DFT results

crystal & symmetry & system & functional & remark & E_surf [J m-2] \\
\hline
Fe₅Co₄(109) surface & #139 & - & r²SCAN & - & 2.7 \\
YZnGe & P63/mmc & (10-13) surface & r²SCAN & - & 1.3 \\
Ca₂PdIn₃(11-2) surface & #8 & - & r²SCAN & - & 0.8 \\
Mg2Ni3P & R-3m & (10-11) surface, no spin & r²SCAN & - & 1.6 \\
PrNi₄B(11-23) surface & #191 & no spin & RPBE & - & 1.5 \\
BiIn₃S₂(112) surface & #139 & - & RPBE & perhaps lowered by a distortion & 0.0 \\
Sr₂CuGeSi₂(111) surface & #69 & - & GGA-PBEsol & - & 0.9 \\
TiRh₂Cu(210) surface & #225 & - & r2SCAN+rVV10 & - & 2.6 \\
SrMg7Zn4O12 & P3m1 & (02-21) surface & r²SCAN & - & 1.0 \\
RhPtBe2 & Fm-3m & (110) surface & r²SCAN & - & 2.5 \\
SrTi₇Al₂₄(111) surface & #123 & - & r²SCAN & - & 1.3 \\
MnFe8 & I4/mmm & (631) surface & r²SCAN & - & 2.5 \\
Ta18MoGe11 & C2 & (110) surface & r²SCAN & - & 1.7 \\
eta-W₃Fe₃N(100) surface & - & - & r²SCAN & - & 2.9 \\
HfZrIr & Fmmm & (111) surface & r²SCAN & - & 1.9 \\
Ba₂SnTe₃(111) surface & #62 & - & r2SCAN+rVV10 & perhaps lowered by a distortion & 0.4 \\